DFT results

| Crystal | Symmetry | Case | Functional | Remark | Result |
|---|---|---|---|---|---|
| SrHfCO | R3m, No. 160 | N replacing O, 1 out of 7 | GGA-PBE | - | unit-cell parameter a 3.425 angstrom; c 17.93 angstrom; mean distance between the dopant and its 6 nearest neighbours 2.469 angstrom; relative change in volume per atom 0.055 % |
| magnesium orthosilicate (Mg$_2$SiO$_4$) | Fd$\bar{3}$m, No. 227 | Ag replacing Mg, 1 out of 16 | r²SCAN | - | net spin magnetisation per cell 1 Bohr magnetons; max. atomic spin moment m$_s$ 0.406 Bohr magnetons |
| CoNiAl$_2$ | P4/mmm, No. 123 | - | LDA | doubtful | θ$_D$ from the mean sound velocity 515.8 K |
| PaIr$_3$ | P4/mmm, No. 123 | +2.4% biaxial strain in the (001) plane | GGA-PBEsol | - | unit-cell parameter a 4.134 angstrom; c 3.955 angstrom |
| AlIn2GaP3As | Cm | - | SevenNet-0 (machine-learned potential) | - | maximum zone-centre phonon frequency ω$_{max}$ of the modelled cell 386.2 cm-1; ΔE$_{mix}$ vs. Cm In$_3$GaP$_3$As and Cm Al$_3$GaP$_3$As -2.729 meV/atom |
| CaBi$_2$ | Cmcm, No. 63 | (110) surface plane, 9.1 Å thick film | GGA-PBE | - | electronic DOS in a window of about ±0.2 eV centered on the Fermi energy 0.391 states/eV per atom |
| IrCoSi$_2$ | P2$_1$, No. 4 | - | GGA-PBE | - | unit-cell parameter a 4.599 angstrom; unit-cell parameter b 4.633 angstrom; c 4.625 angstrom |
| Ta$_3$WN$_4$ | Imm2, No. 44 | - | GGA-PBEsol | - | electronic DOS in a window of about ±0.2 eV centered on the Fermi energy 0.287 states/eV per atom |